{"formula": "chalcopyrite MgSnP2", "xc": "DFT (r2SCAN)", "Debye mean of the sound speeds [km/s]": 3.25, "highest sound speed in any direction [km/s]": 5.85, "lowest sound speed in any direction [km/s]": 2.29, "acoustic impedance of a polycrystal [MRayl]": 18.6, "least lattice thermal conductivity at 300 K by Cahill's model [W/(m K)]": 0.68}
{"formula": "TaSe5", "sg": "#63", "xc": "DFT (r2SCAN)", "width of the hyperbolic range of photon energy [eV]": 0.14, "chroma C*": 6, "lightness L*": 67, "redness a*": 2, "yellowness b*": 6, "least plasma energy over polarisations [eV]": 0.68}
{"formula": "MgHgCd2S4", "sg": "#121", "xc": "DFT (r2SCAN)", "volume [Å³/atom]": 25}
{"formula": "HgWO4", "sg": "C2/c", "xc": "r²SCANh", "magnetic moment [μB/atom]": 0.0}
{"formula": "Co2P-type MnFeP", "xc": "r²SCAN, from the elastic constants", "longitudinal sound speed of a polycrystal [km/s]": 7.02, "shear sound speed of a polycrystal [km/s]": 4.01, "Debye temperature from the elastic constants [K]": 585}
{"formula": "SmSbO4", "sg": "P-1", "xc": "r²SCANh", "volume [Å³/atom]": 13}
{"formula": "FeSb2O6", "sg": "P42/mnm", "case": "(110) surface", "xc": "DFT (r2SCAN)", "work function [eV]": 5.7}
{"formula": "Ti4GaC3 MAX phase", "xc": "linear response in r²SCAN", "electron-phonon coupling λ": 0.20}